{"formula": "MoC", "sg": "P-6m2", "case": "zinc impurity atoms dissolved, chemical potentials bounded by the elemental phases or spontaneous vacancy formation, competing compounds not considered", "xc": "optB86b-vdW on r2SCAN geometries", "remark": "the same calculation in r2SCAN missed its lab check", "activation energy for C-vacancy-mediated diffusion at equilibrium under Mo-rich conditions, referenced to the most stable site [eV]": 4.32, "activation energy for C-vacancy-mediated diffusion at equilibrium under C-rich conditions, referenced to the most stable site [eV]": 5.67}
{"formula": "neutral Si–N hydrolysis of SiF3-N(SiH3)2 (Si3N4 cluster model) in water", "case": "1 extra explicit H2O, pure water with no added etchant, stepwise via adduct", "xc": "ωB97M-V/SMD//B3LYP-D4", "remark": "this method missed its lab check; the vibrations don't confirm a saddle", "Gibbs energy of activation Δ‡G for TS1 measured from the isolated reactants (formation of the Si-O bond, 25 °C) [kJ/mol]": 26.1}